HSE06+D3 predicts that ordered W$_{0.125}$Mo$_{0.875}$F$_6$ (space group Immm) has a calculated minimum vertical gap between the valence and conduction bands of 6.13 eV, a crystallographic density D$_x$ of 2.91 g cm⁻³ and an E$_{hull}$ (compound itself excluded from the hull) of 22 meV/atom.
r²SCAN gives CdZn$_2$Te$_3$ (space group Imm2) (elements: metals) a formation energy of the most stable exchange antisite pair of 0.06 eV.
r2SCAN+rVV10 predicts that Sm$_3$RuGa$_3$ (space group Cmcm) has a formation enthalpy of -0.6 eV/atom.
r2SCAN+rVV10 gives a (110)-oriented surface of ThReB$_4$ (space group Cmmm) an E$_{vac}$ − E$_F$ of 3.9 eV.
RPBE gives a (101)-oriented surface of YCoSn (space group Pnma) a RPBE E$_{ads}$(NH$_3$, molecular) of -0.74 eV.
r2SCAN+rVV10 gives Cd(C$_6$H$_4$N$_5$)$_2$·2H$_2$O (space group P2$_1$/c) a formation enthalpy of -0.1 eV/atom.
r²SCAN gives CaNbB4 (space group P6/mmm) a surface formation energy of the most favourable termination of the easiest face at the B-rich extreme of 1.43 J/m² and a work function Φ for the most stable facet and termination at the B-rich limit of 4.05 eV.
r²SCAN gives Ti$_8$C$_4$O$_3$ (space group R$\bar{3}$m) a magnetic moment of 0.0 μ_B/atom.
r²SCAN predicts that the (01-12) surface of ZrNb2C3 (space group P-3m1) has an E$_{vac}$ − E$_F$ of 3.5 eV.
r²SCAN gives Sr2CuFeO3S (space group P4/nmm) a formation energy of the most stable exchange antisite pair of 2.22 eV.
r²SCAN gives TbTh$_3$ (space group Pm$\bar{3}$m) a formation energy of the most stable exchange antisite pair of -0.15 eV.
r2SCANh predicts that Ba24Ge7MoO40 (space group I-4m2) has a formation enthalpy of -2.7 eV/atom.
band alignment (HSE06, as a correction to r2SCAN+U+rVV10) gives a (010)-oriented surface of alpha-Gd$_2$Mo$_3$O$_{12}$ (remark: about 0.6 eV less on a face of like energy) an E$_{CBM}$ − E$_{CBM}$(GaAs) for the most stable facet in HSE06 of -0.22 eV and a HSE06 min(CBO, VBO) vs. GaAs of -0.22 eV.
HSE06 gives Cu$_6$TiMoSe$_8$ (space group P$\bar{4}$2m) a calculated E$_{gap}$ of 0.3 eV.
derived from HSE06, and from the study of doping limits (r2SCAN+rVV10, against HSE06's band edges) gives NaScTiO$_4$ (space group Pmc2$_1$) a separation of the n-type and p-type Fermi-level pinning energies of 1.58 eV.
G0W0 with the Bethe-Salpeter equation (from r2SCAN) gives calcio-olivine (Ca$_2$SiO$_4$) (remark: estimated for the indirect exciton, with the direct one at 6.52 eV) a calculated optical gap E$_{opt}$ from G_0W_0 plus the Bethe-Salpeter equation of 6.38 eV.